Computed values

| Compound | Case | Theory | Remark | Spacing between cation layers 1 and 2 (counted from the surface, mean of both faces) [Å] | Spacing between cation layers 2 and 3 (counted from the surface, mean of both faces) [Å] |
|---|---|---|---|---|---|
| a free-standing (-111) film of 5 cation layers cut from monoclinic (P21/c) ZrO2 | with 2 × (O replaced by NH) on each face per 44 Å² cell | r2SCAN+rVV10 | not checked against measurements | 3.134 | 3.176 |